Simulation summary

| formula | space group | system | method | remark | hole eff. mass (directional harmonic avg.) [mₑ] |
|---|---|---|---|---|---|
| Mg$_2$ZnCl$_6$ | C2/m | cell parameters taken from Mg$_2$CdCl$_6$ | PBE+D3(BJ) | doubtful | 1.716 |
| tetragonal BiOBr | P4/nmm | +1.5% uniaxial strain along [100] | optB88-vdW | doubtful | 1.307 |